DFT results

CoCp(CO)2 adsorbed on hydroxylated α-Al2O3(0001), with 15.3 bridging OH per nm², coverage 0.73 per nm², intact | ωB97M-V//r²SCAN+rVV10 (remark: not checked against measurements) | adsorption energy (negative if bound) -0.85 eV
SiH3OC(CH3)(CHC(CH3)(O)) adsorbed on Si-terminated PtSi(011) (axes b < a < c) | RPBE//rev-vdW-DF2 (remark: the same calculation in rev-vdW-DF2 missed its lab check; a lower, chelated state may have been missed) | adsorption energy (negative if bound) -1.07 eV | formation energy (against CH4(g), H2O(g), SiH4(g) and H2(g)) 5.14 eV
adsorbed SiH2I2 on Si-terminated TaSi2(10-12) | RPBE//rev-vdW-DF2 (remark: the same calculation in rev-vdW-DF2 missed its lab check; some starts fell apart, so it may be short-lived) | adsorption energy (negative if bound) 0.06 eV | formation energy (against HI(g), SiH4(g) and H2(g)) -1.17 eV
atomic F on mono-Cl-terminated Si(111), coverage 0.87 per nm² | RPBE-D3//r²SCAN+rVV10 (remark: not checked against measurements; a bond of the surface opens) | adsorption energy (negative if bound) -2.59 eV | adsorption energy (against half a free F2 molecule) -1.61 eV
SiH2(NHtBu)2 adsorbed on bare α-quartz SiO2(0001), closed by siloxane bridges, coverage 0.70 per nm², intact | rev-vdW-DF2//r²SCAN+rVV10 (remark: not checked against measurements) | adsorption energy (negative if bound) -0.52 eV
SiMe3(NMe2) adsorbed on fluorinated monoclinic HfO2(-111), with 18.3 F per nm², coverage 0.76 per nm², intact | RPA+rSE@PBEsol//r²SCAN+rVV10 (remark: not checked against measurements; the surface is metastable, as it has a lower form; a bond of the surface opens) | adsorption energy (negative if bound) -1.04 eV
HfCl4 adsorbed on bare ZrN(100), coverage 0.73 per nm², intact | rev-vdW-DF2 (remark: the same calculation in r2SCAN+rVV10 missed its lab check) | adsorption energy (negative if bound) -4.36 eV
TMG on clean Ti(0001), coverage 0.84 per nm², intact | rev-vdW-DF2 (remark: the same calculation in r2SCAN+rVV10 missed its lab check; the program warned about an electronic state; at best metastable, as a reacted form is lower in r2SCAN+rVV10) | adsorption energy (negative if bound) -2.14 eV
CO(ads) on bare β-phase Si3N4(0001), coverage 0.67 per nm², intact | r²SCAN+rVV10 (remark: not checked against measurements; the surface is metastable, as it has a lower form) | adsorption energy (negative if bound) -2.00 eV
RuO4 on hydroxylated monoclinic ZrO2(-111) with 4.5 bridging OH per nm², coverage 0.75 per nm², intact | RPBE-D3//r²SCAN+rVV10 (remark: not checked against measurements; a bond of the surface opens) | adsorption energy (negative if bound) -0.71 eV
SiH2(NMe2)2 adsorbed on bare W(110), coverage 0.88 per nm², intact | r²SCAN+rVV10 (remark: this method missed its lab check) | adsorption energy (negative if bound) -3.97 eV
Ru(EtCp)2 adsorbed on Ru(10-15) | RPBE//rev-vdW-DF2 (remark: the same calculation in rev-vdW-DF2 missed its lab check) | adsorption energy (negative if bound) 0.29 eV | formation energy (against Ru(s), CH4(g) and H2(g)) 16.29 eV
NEt3 adsorbed on hydroxylated anatase TiO2(001), with 4.7 terminal OH per nm², coverage 0.78 per nm², intact | r²SCAN+rVV10 (remark: not checked against measurements; the real surface's reconstruction is left out; at best metastable, as a reacted form is lower in r2SCAN+rVV10) | adsorption energy (negative if bound) -0.97 eV
SiCl3CH3 on the Si-terminated (021) facet of TiSi2 in the C49 structure (axis convention a < c < b) | r²SCAN+rVV10//rev-vdW-DF2 (remark: the same calculation in rev-vdW-DF2 missed its lab check) | adsorption energy (negative if bound) -0.39 eV | formation energy (against CH4(g), SiH4(g), HCl(g) and H2(g)) -2.88 eV
TiN(111) with a full layer of O in place of the next N layer, with adsorbed OH, coverage 1.08 per nm², intact | RPA@PBEsol//r²SCAN+rVV10 (remark: not checked against measurements; an idealized termination; a bond of the surface opens) | adsorption energy (negative if bound) -3.38 eV
H2S adsorbed on hydroxylated MgO(111), with 13.1 bridging OH per nm², coverage 1.09 per nm², intact | rev-vdW-DF2//r²SCAN+rVV10 (remark: not checked against measurements) | adsorption energy (negative if bound) -0.31 eV